[r2SCAN+rVV10//rev-vdW-DF2] the reaction HCl* + O* → OH* + Cl* on Mo/N-terminated β-Mo2N(001) (remark: the same calculation in rev-vdW-DF2 missed its lab check; no saddle, as the path falls straight to the products): top of the proposed energy profile, referenced to the individually adsorbed reactants = 0.05 eV